Simulation summary

Calculations on NbNi4 in No. 87 with r2SCAN yield a resistivity from phonons at 300 K (in the basal plane) of 45.22 μΩ cm, a resistivity from phonons at 300 K (along c) of 47.06 μΩ cm, an electron-phonon coupling constant λ of 0.398 and an electrons' mean free path at 300 K of 3.367 nm. With LDA, we obtain for W4Nb3 in No. 160 a density of states within about 0.2 eV of the Fermi level of 0.474 states/eV per atom. With AM05, we obtain for Cu2CdSnS2Se2 in No. 5 a volume of 22.5 Å³ per atom. With r2SCAN+D3(BJ), we obtain for Ga2BiAs in No. 115 a computed band gap of 0.00 eV. Calculations on ScInWO6 in No. 163 with r2SCAN yield a formation energy of -2.61 eV per atom. With PBEsol, we obtain for CdAlSbSe in R3m (-3.6% biaxial strain in the (0001) plane, other dimensions held) a computed band gap of 0.42 eV. With HSE06, we obtain for NaLiNb2S4 in P-3m1 a volume of 16.6 Å³ per atom. With HSE06, we obtain for LaHTeS in No. 6 a volume of 26.6 Å³ per atom.